DFT results

Si₀.₅Ge₀.₅(100):OH,H with OH on Si and H on Ge in each dimer, alternating sides along the row, HfCl4 adsorbed on a full inhibitor layer of (dimethylamino)trimethylsilane (bound by SiMe3(NMe2) + H* → SiC3H9* + C2H7N; 3.3 per nm²), less one molecule per cell,, 1.22 nm² supercell, gas pressure 10 Pa / transition-state theory on ωB97M-V//r2SCAN+rVV10 (remark: not checked against measurements; one random arrangement of the alloy; with estimated vibrations) / log10 of the equilibrium fractional coverage by the intact molecule, ignoring reactions (250 °C): -1.0
pristine Cu(111), reaction Mo(C6H6)2 → Mo(C6H6)* + C6H6*, supercell area of 0.88 nm² / optB88-vdW//r2SCAN+rVV10 (remark: r2SCAN+rVV10 missed its lab check on barriers; a lower path may exist; crowded by its periodic images) / activation barrier (from the adsorbed state): 1.86 eV